DFT results

Q: What does transition-state theory on rev-vdW-DF2//r²SCAN+rVV10 give for the reaction [C6H5N]H* + Hf(NMe2)4 → [C6H5N]Hf(NMe2)3* + HNMe2 (Hf(NMe2)4 = tetrakis(dimethylamido)hafnium) at a full inhibitor layer of aniline (bound by aniline → C6H6N* + H*; 1.7 per nm²) on clean, unfunctionalized surface of amorphous HfO$_{2}$ (1.19 nm² cell, gas at 10 Pa) (remark: not checked against measurements; one patch of a glass that a learned potential made; with estimated vibrations)?
A: The log10 of the net rate per site in s⁻¹ at 150 °C, ignoring competing reactions is -13.4, the log10 of the net rate per site in s⁻¹ at 250 °C, ignoring competing reactions is -12.0 and the log10 of the net rate per site in s⁻¹ at 350 °C, ignoring competing reactions is -11.0.

Q: What does transition-state theory on ωB97M-V//r²SCAN+rVV10 give for the reaction [C7H5O2]* + Ru(tmm)(CO)3 → [C7H5O2]Ru(tmm)(CO)2* + CO (Ru(tmm)(CO)3 = tricarbonyl(trimethylenemethane)ruthenium) at a full inhibitor layer of benzoic acid (bound by PhCOOH + OH* → C7H5O2* + H2O; 3.4 per nm²) on OH-terminated amorphous SiO$_{2}$ (4.1 OH nm⁻²) (1.45 nm² cell, gas at 10 Pa) (remark: not checked against measurements; one patch of a glass that a learned potential made; the slab has a lower form; with estimated vibrations)?
A: The log10 of the net rate per site in s⁻¹ at 150 °C, ignoring competing reactions is -16.1, the log10 of the net rate per site in s⁻¹ at 250 °C, ignoring competing reactions is -13.3 and the log10 of the net rate per site in s⁻¹ at 350 °C, ignoring competing reactions is -11.4.